Formula & Symmetry & Functional & Result \\
\hline
orthorhombic Cs1 Ga1 Te3 Yb1 & Cmcm & r²SCAN+rVV10 & distance between the nearest gallium and tellurium atoms 2.62 Å; distance between the nearest ytterbium and tellurium atoms 3.09 Å; distance between the nearest cesium and tellurium atoms 3.85 Å \\
hexagonal Cr1 Si1 Ta1 & P-62m & DFT (r2SCAN) & DOS at E_F 0.46 per eV per atom \\
CsI2 & C2/m & r²SCAN+rVV10 shifted to the HSE06 gap & E_onset (direct absorption, α = 10/μm) 2.03 eV; limiting efficiency of a 0.5-micrometre-thick solar cell based on the direct absorption spectrum 21.1 % \\
triclinic Fe17 O18 & P-1 & hybrid DFT (HSE06) & largest magnitude of the magnetisation integrated over one Fe-centred atomic sphere 3.96 μ_B; largest magnitude of the magnetisation integrated over one O-centred atomic sphere 0.14 μ_B \\
hexagonal B1 Si2 Ti6 & P-62m & DFT (r2SCAN) & formation energy from the elements -0.69 eV per atom \\
W5Mo & Cmmm & DFT (r2SCAN) & real part of the dielectric function at 633 nm 5.4; dielectric loss factor ε″ at 633 nm wavelength 26 \\
BaAu2GeTe2S2 & C2 & r²SCAN+rVV10 & formation energy from the elements -0.68 eV per atom \\
orthorhombic Pt1 Th1 & Cmcm & DFT (r2SCAN) & elastic constant C11 179 GPa; elastic constant C12 92.9 GPa; elastic constant C13 125 GPa; elastic constant C22 165 GPa; elastic constant C23 108 GPa; elastic constant C33 181 GPa \\
monoclinic Pd2 Se3 Zr1 & P21/m & r²SCAN+rVV10 & ρ × λ (worst axis) 73.4 ×10⁻¹⁶ Ω m² \\
Ti2FeIrSb2 & R3m & DFT (r2SCAN) & imaginary dielectric function ε_2 (interband only) at 3 eV 19; imaginary dielectric function ε_2 (interband only) at 5 eV 9.8 \\
monoclinic Al1 Au6 Pd2 & C2/m & DFT (r2SCAN) & Pd 4d contribution to N(E_F) in states per eV per Pd atom 0.27; Au 5d contribution to N(E_F) in states per eV per Au atom 0.094; Al 3p contribution to N(E_F) in states per eV per Al atom 0.38 \\
orthorhombic LiP (lithium monophosphide) & P212121 & DFT (r2SCAN) & average net Bader charge per Li atom 0.88 e; average net Bader charge per P atom -0.88 e \\
monoclinic Ca4 Ge1 In1 & C2/c & DFT (r2SCAN) & hyperbolic spectral bandwidth Δ(ħω) 0.10 eV; mean imaginary dielectric constant ε₂ due to interband transitions at wavelengths of 800 to 2500 nm 30 \\
triclinic C10H22Cl2CuN2O8S2 & P-1 & r²SCAN+rVV10 & Cl 3p electron count per atom (filled states) 1.4; occupied Cl 3p band centre relative to the VBM -9.11 eV \\
La5Sn2Bi2 & Cmce & r²SCAN+rVV10 & saturation magnetisation μ_0M_s 0.036 T; spin polarization at E_F 43 % \\
orthorhombic B2 Cr2 Ni1 & Immm & DFT (r2SCAN) & DOS effective mass m_d* of the conduction band 4.0 m_0; effective density of states for electrons at T = 300 K 2e+20 per cm³; energy separation to the next conduction band of the same spin 0.88 eV; effective mass (holes) 2.2 m_0; valence band DOS mass 5.2 m_0; valence-band effective DOS at 300 K 3e+20 per cm³ \\
tetragonal Mn3 Rh4 Ta1 & P4/mmm & DFT (r2SCAN) & slope of ln(magnetic moment) vs. ln(volume) 0.27; bulk modulus B 196 GPa \\
tetragonal In1 Ni9 Zr2 & P4/mmm & DFT (r2SCAN) & Zr 4d contribution to N(E_F) in states per eV per Zr atom 0.15; Ni 3d contribution to N(E_F) in states per eV per Ni atom 0.53; In 5s contribution to N(E_F) in states per eV per In atom 0.037; In 5p contribution to N(E_F) in states per eV per In atom 0.092 \\
Ti6Sn2C & Fm-3m & DFT (r2SCAN) & atomic volume 16.3 A^3/atom \\
tetragonal Ni9 Sc1 V2 & P4/mmm & DFT (r2SCAN) & formation energy from the elements -0.25 eV per atom \\
orthorhombic O4 Rh1 Sb1 & Pnc2 & DFT (r2SCAN) & ⟨V_Bader⟩(Rh) 11.8 Å^3; ⟨V_Bader⟩(Sb) 9.1 Å^3; ⟨V_Bader⟩(O) 11.3 Å^3 \\
Y8GaAl2 & C2/m & DFT (r2SCAN) & atomic volume 28.1 A^3/atom \\
monoclinic Ga4 Mg2 Sr3 & C2/m & DFT (r2SCAN) & ⟨V_Bader⟩(Sr) 21.6 Å^3; ⟨V_Bader⟩(Mg) 10.9 Å^3; ⟨V_Bader⟩(Ga) 39.2 Å^3 \\
orthorhombic Cu1 Na1 Pa1 Se3 & Cmcm & DFT (r2SCAN) & DOS effective mass m_d* of the conduction band 8.2 m_0; effective density of states for electrons at T = 300 K 5.8e+20 per cm³; energy separation to the next conduction band of the same spin 0.00 eV; valence band DOS mass 24 m_0; valence-band effective DOS at 300 K 3e+21 per cm³; splitting between the top valence band and the next same-spin band 0.00 eV \\
tetragonal Pt8 Si1 & I4/mmm & DFT (r2SCAN) & ⟨V_Bader⟩(Pt) 15.5 Å^3; ⟨V_Bader⟩(Si) 10.0 Å^3 \\
trigonal Mn1 Sb2 Zr1 & P-3m1 & DFT (r2SCAN) & real part of the dielectric function at 633 nm 5.2; dielectric loss factor ε″ at 633 nm wavelength 16 \\
triclinic C4H6LiN3O6 & P-1 & r²SCAN+rVV10 & ⟨V_Bader⟩(Li) 3.2 Å^3; ⟨V_Bader⟩(C) 6.3 Å^3; ⟨V_Bader⟩(O) 16.2 Å^3; ⟨V_Bader⟩(N) 12.7 Å^3; ⟨V_Bader⟩(H) 1.9 Å^3 \\
trigonal Ba1 S6 Sb1 Ta1 & P312 & r²SCAN+rVV10 & DOS effective mass m_d* of the conduction band 0.42 m_0; effective density of states for electrons at T = 300 K 6.9e+18 per cm³; energy separation to the next conduction band 1.80 eV; effective mass (holes) 1.7 m_0; valence band DOS mass 3.3 m_0; valence-band effective DOS at 300 K 1.5e+20 per cm³ \\
orthorhombic Ag1 Eu1 Lu1 Te3 & Cmcm & r²SCAN+rVV10 & net magnetic moment μ 1.17 μ_B/atom \\
MgVSiO5 & P1 & r²SCAN+U & ⟨V_Bader⟩(Mg) 5.2 Å^3; ⟨V_Bader⟩(V) 6.9 Å^3; ⟨V_Bader⟩(Si) 2.8 Å^3; ⟨V_Bader⟩(O) 13.5 Å^3 \\
orthorhombic Ni2 Ti5 Zn4 & Pbam & DFT (r2SCAN) & average net Bader charge per Ti atom 1.20 e; average net Bader charge per Ni atom -1.39 e; average net Bader charge per Zn atom -0.81 e \\
Gd3Si2S8Cl & C2/c & DFT (r2SCAN) & atomic volume 22.4 A^3/atom \\